* the reaction RhCl(PF3)2* + H* → Rh(PF3)2* + HCl* on Rh(211): harmonic transition-state theory on r²SCAN+rVV10//rev-vdW-DF2 (remark: the same calculation in rev-vdW-DF2 missed its lab check on barriers; a bond is so stretched that an adsorbate may be little more than its pieces; freeing the products takes more than this barrier; the barrier may be far too high, as the path may not begin at the reactant's lowest pose; probably too high; only an estimate, as no saddle converged; the slab's lower magnetic state isn't used; a reactant or product has no intact minimum) log10(k_f/s⁻¹) at 200 °C, per site at unit coverages -0.5, log10(k_f/s⁻¹) at 300 °C, per site at unit coverages 2.2, log10(k_f/s⁻¹) at 400 °C, per site at unit coverages 4.2
* reaction cyclo[C(CH(CH3)2)CHCHC(CH3)(O)CHCH]* → cymene* + O* on Ru(10-15), cymene: p-cymene: harmonic transition-state theory on optB88-vdW//rev-vdW-DF2 (remark: the same calculation in rev-vdW-DF2 missed its lab check on barriers) log10 k_fwd (s⁻¹) at 200 °C 11.3, log10 k_fwd (s⁻¹) at 300 °C 11.6, log10 k_fwd (s⁻¹) at 400 °C 11.8, base-10 logarithm of the per-site reverse rate constant in s⁻¹ at 300 °C and unit coverages -0.9